FeB2 (iron diboride) (space group Pnma, orthorhombic) by r²SCAN+rVV10 → Wulff shape elongation 1.079, equilibrium crystal shape (ECS) flatness 1.14, Wulff area fraction of the main facet family 22 %, ⟨γ⟩_Wulff 3.40 J/m², energy of formation for a particle 5 nanometres in size 0.033 eV atom⁻¹, sphericity Ψ of the equilibrium particle shape 0.95
Bi2Ge2Se5 (space group P-3m1, trigonal) by vdW-DF-cx → Wulff shape elongation 1, equilibrium crystal shape (ECS) flatness 2.67, Wulff area fraction of the main facet family 55 %, ⟨γ⟩_Wulff 0.31 J/m², energy of formation for a particle 5 nanometres in size -0.239 eV atom⁻¹, sphericity Ψ of the equilibrium particle shape 0.78
Zr2TcIn (space group P4/mmm) by r²SCAN+rVV10 → Wulff shape elongation 1, equilibrium crystal shape (ECS) flatness 1.23, Wulff area fraction of the main facet family 23 %, ⟨γ⟩_Wulff 1.97 J/m², energy of formation for a particle 5 nanometres in size -0.162 eV atom⁻¹, sphericity Ψ of the equilibrium particle shape 0.95
BaO6TeTi (space group P312, trigonal) by r2SCAN → Wulff shape elongation 1, equilibrium crystal shape (ECS) flatness 1.173, Wulff area fraction of the main facet family 36 %, ⟨γ⟩_Wulff 0.81 J/m², energy of formation for a particle 5 nanometres in size -2.354 eV atom⁻¹, sphericity Ψ of the equilibrium particle shape 0.93
Eu5O12Ru2 (space group C2/m, monoclinic) by r2SCAN → Wulff shape elongation 1.17, equilibrium crystal shape (ECS) flatness 1.1, Wulff area fraction of the main facet family 43 %, ⟨γ⟩_Wulff 1.08 J/m², energy of formation for a particle 5 nanometres in size -2.412 eV atom⁻¹, sphericity Ψ of the equilibrium particle shape 0.90
Sc4AsS2 (space group Cmcm) by r2SCAN → Wulff shape elongation 1.04, equilibrium crystal shape (ECS) flatness 1.05, Wulff area fraction of the main facet family 50 %, ⟨γ⟩_Wulff 0.978 J/m², energy of formation for a particle 5 nanometres in size -1.519 eV atom⁻¹, sphericity Ψ of the equilibrium particle shape 0.89
Co6Fe (space group C2/m, monoclinic) by r2SCAN → Wulff shape elongation 1.01, equilibrium crystal shape (ECS) flatness 1.001, ⟨γ⟩_Wulff 2.56 J/m², energy of formation for a particle 5 nanometres in size 0.168 eV atom⁻¹, sphericity Ψ of the equilibrium particle shape 0.95
Nb12Se16Zn (space group P-1, triclinic) by r²SCAN+rVV10 (remark: with most of the surface rearranged) → Wulff shape elongation 1.18, equilibrium crystal shape (ECS) flatness 1.09, Wulff area fraction of the main facet family 15 %, ⟨γ⟩_Wulff 0.89 J/m², energy of formation for a particle 5 nanometres in size -0.812 eV atom⁻¹, sphericity Ψ of the equilibrium particle shape 0.93
C6TaZr5 (space group C2/m, monoclinic) by r²SCAN+rVV10 → Wulff shape elongation 1, equilibrium crystal shape (ECS) flatness 1, Wulff area fraction of the main facet family 67 %, ⟨γ⟩_Wulff 1.92 J/m², energy of formation for a particle 5 nanometres in size -0.784 eV atom⁻¹, sphericity Ψ of the equilibrium particle shape 0.81
Ti4Ta2C5 (space group C2/m) by r2SCAN → Wulff shape elongation 1.01, equilibrium crystal shape (ECS) flatness 1, Wulff area fraction of the main facet family 65 %, ⟨γ⟩_Wulff 2.151 J/m², energy of formation for a particle 5 nanometres in size -0.735 eV atom⁻¹, sphericity Ψ of the equilibrium particle shape 0.82
C40 TaSi2 (space group P6422) by r2SCAN → Wulff shape elongation 1.08, equilibrium crystal shape (ECS) flatness 1, ⟨γ⟩_Wulff 2.06 J/m², energy of formation for a particle 5 nanometres in size -0.227 eV atom⁻¹, sphericity Ψ of the equilibrium particle shape 0.95
Ge3LaV (space group P63/mmc, hexagonal) by r²SCAN+rVV10 → Wulff shape elongation 1.01, equilibrium crystal shape (ECS) flatness 1, ⟨γ⟩_Wulff 1.477 J/m², energy of formation for a particle 5 nanometres in size -0.445 eV atom⁻¹, sphericity Ψ of the equilibrium particle shape 0.98
ScHfSi2 (space group Amm2) by r2SCAN → Wulff shape elongation 1.09, equilibrium crystal shape (ECS) flatness 1.093, Wulff area fraction of the main facet family 66 %, ⟨γ⟩_Wulff 1.58 J/m², energy of formation for a particle 5 nanometres in size -0.618 eV atom⁻¹, sphericity Ψ of the equilibrium particle shape 0.90
CuSiTi (space group Pnma, orthorhombic) by r2SCAN → Wulff shape elongation 1.04, equilibrium crystal shape (ECS) flatness 1.03, Wulff area fraction of the main facet family 33 %, ⟨γ⟩_Wulff 1.968 J/m², energy of formation for a particle 5 nanometres in size -0.359 eV atom⁻¹, sphericity Ψ of the equilibrium particle shape 0.95
trirutile-type magnesium tantalate by r2SCAN → Wulff shape elongation 1.35, equilibrium crystal shape (ECS) flatness 1, Wulff area fraction of the main facet family 43 %, ⟨γ⟩_Wulff 1.258 J/m², energy of formation for a particle 5 nanometres in size -3.018 eV atom⁻¹, sphericity Ψ of the equilibrium particle shape 0.92
CdTlZr2 (space group Cmmm, orthorhombic) by r2SCAN → Wulff shape elongation 1.12, equilibrium crystal shape (ECS) flatness 1.02, ⟨γ⟩_Wulff 1.385 J/m², energy of formation for a particle 5 nanometres in size 0.073 eV atom⁻¹, sphericity Ψ of the equilibrium particle shape 0.93
Al12LaO19 (space group P63mc, hexagonal) by r2SCAN → Wulff shape elongation 1, equilibrium crystal shape (ECS) flatness 1.63, Wulff area fraction of the main facet family 53 %, ⟨γ⟩_Wulff 0.841 J/m², energy of formation for a particle 5 nanometres in size -3.183 eV atom⁻¹
GaSbSn2 (space group I-42d, tetragonal) by r²SCAN+rVV10 → Wulff shape elongation 1, equilibrium crystal shape (ECS) flatness 1.02, ⟨γ⟩_Wulff 0.653 J/m², energy of formation for a particle 5 nanometres in size 0.145 eV atom⁻¹, sphericity Ψ of the equilibrium particle shape 0.94
Ba3Bi2O (space group Cmcm, orthorhombic) by r²SCAN+rVV10 → Wulff shape elongation 1.03, equilibrium crystal shape (ECS) flatness 1.253, Wulff area fraction of the main facet family 26 %, ⟨γ⟩_Wulff 0.55 J/m², energy of formation for a particle 5 nanometres in size -1.505 eV atom⁻¹, sphericity Ψ of the equilibrium particle shape 0.95
AuSiYb (space group Imm2, orthorhombic) by r²SCAN+rVV10 → Wulff shape elongation 1.04, equilibrium crystal shape (ECS) flatness 1.17, Wulff area fraction of the main facet family 43 %, ⟨γ⟩_Wulff 1.313 J/m², energy of formation for a particle 5 nanometres in size -0.628 eV atom⁻¹, sphericity Ψ of the equilibrium particle shape 0.93
FO2Rb5 (space group Cmcm, orthorhombic) by r2SCAN → Wulff shape elongation 1.046, equilibrium crystal shape (ECS) flatness 1.44, ⟨γ⟩_Wulff 0.17 J/m², energy of formation for a particle 5 nanometres in size -1.410 eV atom⁻¹
Li2Rh2C (space group P4/mmm) by r²SCAN+rVV10 → Wulff shape elongation 1, equilibrium crystal shape (ECS) flatness 1.68, Wulff area fraction of the main facet family 34 %, ⟨γ⟩_Wulff 1.60 J/m², energy of formation for a particle 5 nanometres in size 0.020 eV atom⁻¹, sphericity Ψ of the equilibrium particle shape 0.91
KLiO7P2Zn (space group P21/c, monoclinic) by r2SCAN → Wulff shape elongation 1.37, equilibrium crystal shape (ECS) flatness 1.15, Wulff area fraction of the main facet family 34 %, ⟨γ⟩_Wulff 0.542 J/m², energy of formation for a particle 5 nanometres in size -2.333 eV atom⁻¹
Mg3MnTe4 (space group P-4m2, tetragonal) by r²SCAN+rVV10 → Wulff shape elongation 1, equilibrium crystal shape (ECS) flatness 1.01, Wulff area fraction of the main facet family 66 %, ⟨γ⟩_Wulff 0.48 J/m², energy of formation for a particle 5 nanometres in size -0.773 eV atom⁻¹, sphericity Ψ of the equilibrium particle shape 0.91